Simulation summary

When a neutral interstitial hydrogen atom (H_i) in MnLiSb [No. 129] (cell size N_atoms = 24) is calculated with HLE16, the total magnetization of the cell is 1 Bohr magnetons and the maximum site-projected spin moment is 4.428 Bohr magnetons. We ran vdW-DF-cx on a bromine-on-selenium substitution (Br_Se) (site 2 of 4) in Zn5Cd3Se4Te4 [No. 160] (25% Br doping) (remark: doubtful) and found that its total magnetization of the cell is 0.122 Bohr magnetons and its maximum site-projected spin moment is 0.060 Bohr magnetons. When a palladium-on-copper substitution (Pd_Cu) in 3R-InCuO2 (substituted fraction x = 1/7) is calculated with BEEF-vdW, the total magnetization of the cell is 0.977 Bohr magnetons and the maximum site-projected spin moment is 0.510 Bohr magnetons. When Mn substituting for Ti in tetragonal PbTiO3 [P4mm] (1 in 8) is calculated with r²SCAN, the total magnetization of the cell is 3 Bohr magnetons and the maximum site-projected spin moment is 2.457 Bohr magnetons. We ran r²SCAN on a neutral Al vacancy (site 3 of 6) in GaAl6P6As [R3m] (42-atom cell) and found that its total magnetization of the cell is 3 Bohr magnetons and its maximum site-projected spin moment is 0.409 Bohr magnetons. When a tantalum-on-scandium substitution (Ta_Sc) in delafossite CuScO2 [No. 166] (substituted fraction x = 1/7) is calculated with vdW-DF-C09 (remark: doubtful), the total magnetization of the cell is 0.446 Bohr magnetons and the maximum site-projected spin moment is 0.344 Bohr magnetons. When N substituting for O (site 7 of 8) in HfTiGe2O8 [Pm] (1 in 32) is calculated with r²SCAN, the total magnetization of the cell is 1 Bohr magnetons and the maximum site-projected spin moment is 0.726 Bohr magnetons. We ran r²SCAN+D3(BJ)-ATM on As substituting for O (next to 4 Sc) in ScO2 [C2/m] (1 in 16) and found that its total magnetization of the cell is 1 Bohr magnetons and its maximum site-projected spin moment is 0.173 Bohr magnetons. When a germanium-on-indium substitution (Ge_In) (site 2 of 2) in Al3GaIn2P6 [No. 6] (substituted fraction x = 1/4) is calculated with PBEsol (remark: doubtful), the total magnetization of the cell is 0.173 Bohr magnetons and the maximum site-projected spin moment is 0.025 Bohr magnetons. We ran r²SCAN on Sn substituting for Ga (site 1 of 4) in In4Ga4SSe7 [Cm] (1 in 8) (remark: doubtful) and found that its total magnetization of the cell is 0.222 Bohr magnetons and its maximum site-projected spin moment is 0.031 Bohr magnetons. We ran LAK on a carbon-on-oxygen substitution (C_O) (site 1 of 4) in orthorhombic TaLaO4 (12.5% C doping) and found that its total magnetization of the cell is 2 Bohr magnetons and its maximum site-projected spin moment is 0.782 Bohr magnetons. We ran PBEsol on Ge substituting for P (next to 4 In) in InGaPAs [P-4m2] (1 in 8) (remark: doubtful) and found that its total magnetization of the cell is 0.247 Bohr magnetons and its maximum site-projected spin moment is 0.050 Bohr magnetons. When a zirconium-on-bismuth substitution (Zr_Bi) in tetragonal scheelite VBiO4 (substituted fraction x = 1/4) is calculated with Hartree-Fock, the total magnetization of the cell is 1 Bohr magnetons and the maximum site-projected spin moment is 0.998 Bohr magnetons. We ran PBEsol on In substituting for Ge in post-perovskite MgGeO3 [Cmcm] (25% In) and found that its total magnetization of the cell is 1 Bohr magnetons and its maximum site-projected spin moment is 0.198 Bohr magnetons. When a neutral H interstitial in CaCr2Se4 [P2/m] (28-atom cell) is calculated with r²SCAN+rVV10, the total magnetization of the cell is 25 Bohr magnetons and the maximum site-projected spin moment is 3.215 Bohr magnetons. When a carbon-on-oxygen substitution (C_O) (4-fold site) in orthorhombic perovskite GaYO3 (substituted fraction x = 1/24) is calculated with SCAN+rVV10, the total magnetization of the cell is 2 Bohr magnetons. We ran PBEsol on a sodium-on-tantalum substitution (Na_Ta) in M'-type TaYO4 (25% Na doping) and found that its total magnetization of the cell is 4 Bohr magnetons and its maximum site-projected spin moment is 0.482 Bohr magnetons. We ran r²SCANh on a sodium-on-aluminum substitution (Na_Al) (1-fold site) in rhombohedral Al4C3 [No. 166] (2.78% Na doping) (remark: doubtful) and found that its total magnetization of the cell is 1.991 Bohr magnetons. When a tellurium-on-bismuth substitution (Te_Bi) in K2Ca2SbBi [No. 99] (substituted fraction x = 1/4) is calculated with mTASK (remark: doubtful), the total magnetization of the cell is 1 Bohr magnetons. When neutral antisite mercury on the tellurium sublattice (Hg_Te) (site 4 of 6) in Zn2HgCd3Te6 [No. 156] (cell size N_atoms = 36) is calculated with HSE06 (remark: doubtful: differences from other cells or methods may come from unequal k-meshes, smearings or other settings), the total magnetization of the cell is 1.998 Bohr magnetons and the maximum site-projected spin moment is 0.203 Bohr magnetons. We ran HISS on an iron-on-indium substitution (Fe_In) (next to 2 N) in In5NAs4 [No. 44] (substituted fraction x = 1/15) and found that its total magnetization of the cell is 5.023 Bohr magnetons and its maximum site-projected spin moment is 3.815 Bohr magnetons. When a chromium-on-titanium substitution (Cr_Ti) in geikielite (TiMgO3) (substituted fraction x = 1/8) is calculated with PBEsol, the total magnetization of the cell is 2 Bohr magnetons and the maximum site-projected spin moment is 1.646 Bohr magnetons. When Na substituting for Nb in LiNbO2 [P63/mmc] (1 in 8) is calculated with r²SCAN+rVV10 (remark: doubtful: the moment doesn't fit the electron count, so bands are partly filled on this k-mesh), the total magnetization of the cell is 2.119 Bohr magnetons and the maximum site-projected spin moment is 0.327 Bohr magnetons. We ran r²SCAN+D3(BJ) on a nitrogen-on-oxygen substitution (N_O) in BaP2O4H4 [No. 68] (substituted fraction x = 1/16) and found that its total magnetization of the cell is 1 Bohr magnetons and its maximum site-projected spin moment is 0.552 Bohr magnetons.